Simulation summary

Within HSE, Sr2SnO4 (space group P42/ncm) (uniaxial strain ε = +1% along [001]) is found to have a mean strain normal to the load axis of -0.346 %.

Ba2ScBiTi2O9 (space group Cmmm) was studied in r²SCAN, where its E_f equals -3.09 eV/atom.

Within PET-OMAD-S (machine-learned potential), V4Re3 (space group I4/mmm) is found to have a mean atomic volume of 13.5 Å^3/atom.

Cd2As2O7 (space group P-1) was studied in r²SCAN, where its calculated E_gap equals 2.43 eV.

Sc2Co3Ga (space group R-3m) was studied in BEEF-vdW (remark: doubtful: it includes the strain energy of another functional's geometry), where its E_f equals -0.39 eV/atom.

Within MACE-MPA-0 (machine-learned potential), Hf3Ni4Zn2 (space group C2/m) is found to have a lowest q = 0 optical phonon frequency ν_opt (minus sign if imaginary) of 44.92 cm^-1.

Within HSE, Pb2CdSn3S6 (space group C2/m) (-3% axial strain along [100] at fixed cross-section) is found to have a calculated E_gap of 0.51 eV.

Measurements on unstrained Fe3Al (D03, Fm-3m) find an ordered moment of 2.14 μB (for Fe, the other Fe site, not Fe1). Fe3Al (space group Fm-3m) (-2% equibiaxial strain in (111)) was studied in PBEsol+SOC, where its N(E) within ~0.2 eV of EF equals 0.937 states/eV per atom, its largest local spin magnetic moment μ_spin equals 2.234 Bohr magnetons and its magnitude of the largest atomic orbital magnetic moment equals 0.051 Bohr magnetons.

Zr3Ti3N (space group P1) (under 6 GPa pressure) was studied in GGA-PBEsol, where its N(E) within ~0.2 eV of EF equals 1.066 states/eV per atom.

TaCoGa2 (space group Cmcm) was studied in GGA-PBEsol, where its bulk modulus B0 equals 188 GPa.

Within PET-OMAD-S (machine-learned potential), La4PtSe3 (space group Cmmm) (uniaxial strain ε = -0.5% along [010]) is found to have an E_strain of 0.190 meV atom⁻¹ and a uniaxial tensile stress (negative in compression) of -0.436 GPa.

KRb2Ag3O6 (space group C2/m) was studied in r²SCAN+D4, where its calculated E_gap equals 0.99 eV.

Cu4SnGeTe6 (space group Cm) (uniaxial strain ε = -1% along [010]) was studied in r²SCAN, where its mean atomic volume equals 27.6 Å^3/atom.

Within SCAN, Zr2GeC MAX phase is found to have a N(E) within ~0.2 eV of EF of 0.358 states/eV per atom.

Within PET-OMat-S (machine-learned potential), BaCuZn2 (space group Cmcm) is found to have an E_f of -0.17 eV/atom.

Within DFT-LDA, Zr3S2Te2Se2 (space group P1) (P1 ordered phase, 53% dissimilar pairs) (remark: doubtful: it includes the strain energy of another functional's geometry) is found to have a configurational energy relative to the ordered P1 structure containing 67% unlike pairs of 0.458 meV atom⁻¹.

Within SCAN+rVV10, Mg2ZnSb2 (space group P3m1) is found to have a mean atomic volume of 24.2 Å^3/atom.

Within DFT-LDA, Hf2Zr2Al3 (space group P6/mmm) (-1% biaxial strain in the (0001) plane) is found to have a N(E) within ~0.2 eV of EF of 0.552 states/eV per atom.

Within GGA-PBEsol, Sc2TiO (space group P63/mmc) (-1% equibiaxial strain in (0001)) is found to have a N(E) within ~0.2 eV of EF of 0.844 states/eV per atom, an E_strain of 2.771 meV atom⁻¹ and a mean biaxial stress (tension positive) of -2.722 GPa.

Within r²SCAN, Nb3Ru5Ni4 (space group Pmmm) is found to have a lattice constant a of 3.800 Å, a b of 3.831 Å, a c of 11.08 Å, a theoretical density of 10.49 g cm⁻³, a mean nearest-neighbour distance of 2.641 Å and a minimum first-shell coordination distance d_min of Nb of 2.627 Å.

Within GGA-PBEsol, Pu2O2S (space group P-3m1) (uniaxial strain ε = +2.4% along [0001]) (remark: without LO-TO splitting) is found to have an ω_max(Γ) of 393 cm^-1.

Gd2CuO4 (space group I4/mmm) was studied in HSE03, where its net spin moment equals 1.99 μB/atom.

MgZn7O8 (space group P3m1) was studied in LAK (remark: doubtful: it includes the strain energy of another functional's geometry), where its E_f equals -1.94 eV/atom.

NaBaCoH6 (space group F-43m) (shear strain of +2.25% between the [110] and [001] directions) was studied in GGA-PBEsol (remark: doubtful), where its me* equals 0.93 m_e.